Calculated properties

Within DD-PBE0 on HSE06 geometries, an yttrium–titanium defect pair (YAl–TiAl) in wurtzite AlN (space group P6_3mc, #186) (charge -1, spin 1, about Cs symmetry, nucleus: Ti with 5 N at 2.04 to 2.69 Å, part of the defect and with the most spin) (remark: transition-metal guests' couplings missed their lab check; much of the isotropic part may be the PAW potential's error; the orbital term is left out, and may be large) is found to have an isotropic hyperfine parameter a for ⁴⁷Ti of 29.4 MHz. Within rev-vdW-DF2, an ordered monolayer of the carboxylic acid C13H26O2 (R-COOH → RCOO* + ½ H2, R = dodecyl) on bare RuAl(110) surface (grafting density 3.99 molecules/nm², 1 per simulation cell) (remark: this kind of calculation missed its lab check; r2SCAN+rVV10's magnetism here may be an artefact; such changes were mostly too negative) is found to have a work function difference (coated minus uncoated) of -1.11 eV. An iron–calcium defect pair (FeGa–CaGa) in wurtzite GaN (space group P6_3mc, #186) (charge -1, spin 5/2, about Cs symmetry, nucleus: Ga with 4 N at 1.95 to 1.96 Å, 3.16 Å from the atom with the most spin) was studied in HSE06 hybrid DFT, where its ⁶⁹Ga nuclear quadrupole coupling eQV_zz/h equals 1.28 MHz, its EFG asymmetry (V_xx − V_yy)/V_zz equals 0.07, its Voronoi spin population of the atom equals 0.007 electrons, its PAW-sphere s spin population of the atom equals 0.002 electrons, its p-projected spin magnetization within the atom's PAW sphere equals 0.003 electrons and its d-orbital spin population in the atom's PAW sphere equals 0.003 electrons. Within transition-state theory with Eckart tunneling on ωB97M-V//ωB97X-D3(BJ), the gas-phase abstraction NbH3Cp2 + NH2 → NbH2Cp2 + NH3 (remark: not checked against measurements; overstated, as the saddle lies below the reactants) is found to have a log10 of the fraction of collisions leading to reaction at 100 °C (high-pressure limit) of -2.2, a log10 of the fraction of collisions leading to reaction at 200 °C (high-pressure limit) of -2.5, a log10 of the fraction of collisions leading to reaction at 300 °C (high-pressure limit) of -2.6 and a log10 of the fraction of collisions leading to reaction at 400 °C (high-pressure limit) of -2.7. Within ωB97M-V//ωB97X-D3(BJ), the gas-phase dissociative electron attachment e⁻ + La(SiMe3)Cl2 → La(SiMe3)Cl + Cl⁻ (remark: not checked against measurements) is found to have a 0 K thermochemical limit for the reaction of 2.05 eV. Cd on Y's site in rhombohedral YOF (space group R-3m) was studied in HSE06 hybrid DFT (remark: a charge may not be stable; the carriers may be the host's own; the host's gap may be too narrow; not checked against measurements), where its (3−/4−) CTL above the VBM equals 6.62 eV and its (3−/4−) CTL below the CBM equals 0.01 eV. Within r2SCAN+rVV10, the band of the symmetric C-H stretch of CH3 bonded to three Ru (one mode per cell) at the reacting site after the step NMe2* → NMe* + CH3* (earlier: NMe2 is adsorbed alone) on clean (0001) surface of ruthenium (1.0 nm² surface cell) (remark: the product may have lower forms) is found to have a mean bond length ⟨r⟩ of the stretching bonds of 1.116 Å and an interatomic force constant along the bond axis, from the Cartesian Hessian of 24.8 eV/Å². HCHO(ad) → CH2(ad) + O(ad) on EtCp/Ir(111) (EtCp precoverage 1.9 × 10¹⁴ cm⁻²) (supercell area of 1.61 nm²) was studied in RPBE//rev-vdW-DF2, where its activation energy (E_a) relative to the adsorbed reactant state equals 1.18 eV. Within HSE06-D3(BJ)//r2SCAN+rVV10, the etch step (*N)2(*NH)SiF + HF(g) + NH3(g) → (*N)(*NH)SiF2 + *NH + NH3(g) (HF breaking the Si-N back bond (to *N), with NH3 as the proton's relay) on amorphous Si3N4 with surface concentrations [F] = 4.3 nm⁻² and [NH] = 4.3 nm⁻² (Si site with initial bond lengths Si-F 1.59 Å and Si-N 1.69, 1.80, 1.84 Å, breaking the 1.84 Å bond, 1.16 nm² cell) (remark: one patch of a glass that a learned potential made; one site of one small amorphous model; the surface is metastable, as it has a lower form) is found to have a theoretical thin-slab bandgap (before the etch step, surface states included) of 4.97 eV, an energy of the highest occupied state of the initial slab, referenced to vacuum of -6.93 eV and a slab LUMO energy vs. vacuum before the reaction step of -1.96 eV. Within r2SCAN meta-GGA, a sulfur–nitrogen defect pair (SC–NC) in 4H-SiC (4H polytype, charge state +1, first C site: 4 Si neighbours at 1.88–1.90 Å, second C site: 4 Si neighbours at 1.89 Å) (remark: such values missed their lab check; the frozen core may make Si's shifts 10 to 20% too large) is found to have a Si 2p XPS binding energy shift from the pristine host (initial-state approximation, one atom 1.6 Å away from the defect center) of 0.34 eV, an initial-state Si 2p BE shift vs. the perfect crystal (avg. of 2 atoms, 2.4 Å from defect center) of 0.84 eV, an initial-state Si 2p BE shift vs. the perfect crystal (avg. of 2 atoms, 2.6 Å from defect center) of 0.95 eV, a Si 2p XPS binding energy shift from the pristine host (initial-state approximation, one atom 3.2 Å away from the defect center) of 0.52 eV, a Si 2p XPS binding energy shift from the pristine host (initial-state approximation, one atom 3.6 Å away from the defect center) of 0.92 eV and a Si 2p XPS binding energy shift from the pristine host (initial-state approximation, one atom 4.4 Å away from the defect center) of 0.28 eV. Within ωB97M-V//ωB97X-D3(BJ), the gas-phase ligand exchange W(CH3)6 + Si2H6 → WH(CH3)5 + CH3SiH2SiH3 is found to have an Eckart transmission coefficient for the highest-energy transition state at 100 °C of 1, an Eckart transmission coefficient for the highest-energy transition state at 200 °C of 1, an Eckart transmission coefficient for the highest-energy transition state at 300 °C of 1 and an Eckart transmission coefficient for the highest-energy transition state at 400 °C of 1. Within DD-r2SCAN, a vacancy–carbon defect pair (VO–CSi) in alpha-quartz SiO2 (space group P3_221, #154) (spin magnetic moments of 0 and 1 μB in charge states -2 and -3, respectively, metastable in charge state -2) (remark: it has rearranged away from the named sites; an unsure charge correction; one vibration describes it poorly; from an extrapolated curve; such values missed their lab check) is found to have a S_HR in charge state -3, from the geometry of charge state -2 of 220. Within r2SCAN+rVV10, the reaction 1/2 O2(g) → O(surface) on Ge(100)-(2×1), with one Cl on each dimer atom, after adsorbing 1.6 O per nm² (1.28 nm² cell) (remark: this method missed its lab check on metals; a rebuilt layer, which a real surface needn't reach) is found to have a ΔE_r averaged over coverage from 0 to this value of -2.61 eV and a coverage-averaged reaction energy, 0.8 nm⁻² → this coverage of -2.60 eV. Within r2SCAN ΔSCF, an In atom (neighbours O at 2.10, 2.11, 2.16, 2.25 and 2.31 Å; H at 2.02 Å; nearest metal In at 3.23 Å; 2.02 Å from the defect) at an O vacancy holding one H (charge +1; as H on metal; the missing O was bonded to 4 In; nearest metals In at 2.1 Å, In at 2.2 Å, In at 2.2 Å, In at 2.4 Å and In at 3.8 Å) in amorphous In-Zn oxide (In:Zn = 5:1) (remark: not checked against measurements; a learned potential made the glass; includes a lasting rearrangement of the glass; without the cell's charged background, about 0.2 eV higher per unit of positive charge) is found to have a XPS chemical shift ΔE_b of the In 3d level relative to its mean in the defect-free film of -0.01 eV. Within DD-r2SCAN, tantalum in an interstitial position (Ta_{i}) in corundum (Al2O3) (spin state with total moment 1 μB for defect charge +4 and 0 μB for defect charge +3) (remark: the same atoms are lower as another defect; an unsure charge correction) is found to have a mass-weighted displacement ΔQ between charge states +4 and +3 of 4.55 amu^½ Å and a ΔR_max between charge states +4 and +3 of 0.80 Å. Within r2SCAN+rVV10, initially bare anatase TiO2(001), after replacing 3.1 O per nm² by 2 F each (1.28 nm² cell) (remark: the starting surface has a lower form) is found to have a mean Bader charge per added fluorine atom bonded to 1 Ti of -0.59 e and a mean F-Ti bond distance for added F coordinated to 1 Ti of 1.751 Å. Within r2SCAN-D4/SMD//B3LYP-D4, the aqueous cleavage of the In-O bond of In(OH)2(H2O)-OGa(OH)2(H2O) (a cluster model of an oxide of In, Ga, Zn or Sn, such as IGZO or ITO) by oxalic acid (3 additional explicit water molecules, 1 M etchant, pathway in which the metal first binds the incoming group) (remark: this method missed its lab check; the metal has fewer neighbors than in many solids, so may react far more easily than its film; the metal may hold too few waters; ωB97M-V's barriers on metals are below measured ones; forms with a further bridge, which can be much lower, were left out) is found to have a ΔG‡ at 25 °C (maximum rise in G from the reactants or any prior minimum) of 53.0 kJ/mol and a log10 of the per-bond transition state theory rate in s⁻¹ at 25 °C in 1 M etchant of 3.5. An In atom (bonded to 5 O; 2.94 Å from the defect) at interstitial H (charge +1; as a hydroxyl; nearest metals Zn at 2.3 Å, Zn at 2.4 Å, Zn at 2.5 Å, Ga at 2.6 Å and In at 2.9 Å) in a-InGaZnO4 cooled at a rate of 3 × 10¹² K/s was studied in LAK on r2SCAN geometries (remark: such values missed their lab check, which had only other elements; a learned potential made the glass; includes a lasting rearrangement of the glass), where its ¹¹⁵In quadrupolar coupling constant C_Q equals 370 MHz. Within r2SCAN meta-GGA, a Ga atom (bonded to 4 O; to 5 O without the defect; 1.84 Å from the defect) at an O vacancy (charge +2; the missing O was bonded to 1 In and 2 Ga; nearest metals Ga at 1.8 Å, In at 1.9 Å, Ga at 2.9 Å, Ga at 3.2 Å and In at 3.7 Å) in amorphous In-Ga oxide (In:Ga = 1:1) (remark: not checked against measurements; a learned potential made the glass; without the cell's charged background, about 0.2 eV higher per unit of positive charge; with the core hole its sign may differ) is found to have an initial-state chemical shift of the Ga 1s binding energy from its mean in the defect-free film of 0.09 eV and a change in the atom's initial-state Ga 1s binding energy on introducing the defect of 0.05 eV. A surface Ta atom (bonded to H and 10 Ta, and to Si of the adsorbate; level with the adsorbate-free surface's top heavy atom) beside reacted SiH2I2 (split into SiH (on Ta), H (on Ta) and 2 × I (on Ta)) on clean (110) surface of tantalum (surface concentration Γ = 0.81 nm⁻²) was studied in PBEsol ΔSCF on r2SCAN+rVV10 geometries (remark: its lab check passed, but had no case like this; other products may be lower), where its Ta 4f7/2 binding energy (referenced to the Fermi level, calibrated to one measured line) equals 21.76 eV and its Ta 4f7/2 CLS relative to the substrate component equals 0.20 eV. Within DFT (PBEsol), diffusion of the Mo vacancy along the coincidence interface of tetragonal MoSi2(110) with N-terminated TiN(111) (coincidence-site match of 4:9 surface cells, θ = 0.1°, TiN strain 0.9%, 0.6%) (remark: the same calculation in r2SCAN missed its lab check; an idealized interface; not relaxed in its magnetic state) is found to have an E_segr vs the same defect in bulk MoSi2 (<0 = bound) of -2.48 eV. Within RPBE, Sb substituting for Si at the coincidence interface of tetragonal MoSi2(110) with Ti(0001) (one solute atom per 0.71 nm², matched at 4:9 surface cells, rotated by 0.1°, Ti strained by 2.8% and 2.5%) (remark: not checked against measurements; an idealized interface, with no sites tried inside the Ti; a lower structure may exist; a lower, rearranged form isn't counted) is found to have a segregation energy at the most stable site, relative to a substitutional site in bulk MoSi2 (negative = favorable segregation) of -0.85 eV. Substitutional antimony on the gallium site (SbGa) in monoclinic Ga2O3 (charge state +1, total spin 1/2, Ga site with CN = 6 (avg. Ga–O 2.00 Å), point group ≈ Cs) was studied in DD-PBE0 on HSE06 geometries (remark: this charge is never the stable one), where its summed spin population Σρ(Ga) equals 0.06 electrons, its summed spin population Σρ(O) equals 0.66 electrons and its summed spin population Σρ(Sb) equals 0.28 electrons. Within r2SCAN ΔSCF on r2SCAN+rVV10 geometries, a C atom (in C5HF6O2; bonded to O and 2 C; one of 2 alike) of reacted hexafluoroacetylacetone (enol) (split into C5HF6O2 (on Y) and H (on O)) on fluorinated bixbyite Y2O3(111), with 3.1 bridging F per nm² (coverage 0.52 per nm²) (remark: not checked against measurements; other products may be lower; less sure, as electrons probably drifted into a level that the hole pulls down) is found to have a core-level C 1s binding-energy shift (relative to C bonded to O and 2 C in gaseous Hhfac, a mean over 2 such atoms) of -1.90 eV and a final-state (screening) part of the C 1s shift (relative to C bonded to O and 2 C in gaseous Hhfac, a mean over 2 such atoms) of -1.42 eV.